DFT results

According to B3LYP-D4/C-PCM with no outer waters, aqueous-phase [Ru(C2H8N2)2(H2O)2]3+ (octahedral, doublet, ligand bound by 4 amine N; ligand, in any protonation state: ethylenediamine) has a shortest bond length from Ru to the ligand's amine N of 2.075 Å, a longest bond length from Ru to the ligand's amine N of 2.123 Å and a Ru–O(water) bond distance of 2.095 Å.